Calculated properties

formula	case	method	remark	calculated band gap (counting any defect levels) [eV]
planar-constrained hexagonal h-Al0.67Sc0.33N with 8.33% of the cations replaced by La	epitaxially strained to the (0001) plane of the wurtzite phase at -2% biaxial strain, single Al28Sc16La4N48 SQS	r2SCAN+rVV10	the same calculation in HSE06 missed its lab check	1.5
Hf0.5Zr0.5O2:La,Ga (P21/c monoclinic), La on 6.25% and Ga on 6.25% of cation sites, compensating vacancies on 3.12% of O sites	0 GPa, Hf14Zr14La2Ga2O62 quasirandom supercell, single configuration	HSE06 on r2SCAN+rVV10 geometries	not checked against measurements	5.4
planar-constrained hexagonal h-ZnO with 41.7% of the cations replaced by Be	0 GPa, Zn28Be20O48 quasirandom supercell, single configuration	HSE06 on r2SCAN+rVV10 geometries	this method missed its lab check	3.9
Sb-doped monoclinic Hf0.5Zr0.5O2 (P21/c) with Sb on 12.5% of cation sites and charge-compensating vacancies on 3.12% of O sites	0 GPa, Hf14Zr14Sb4O62 quasirandom supercell, single configuration	r²SCAN	not checked against measurements	2.5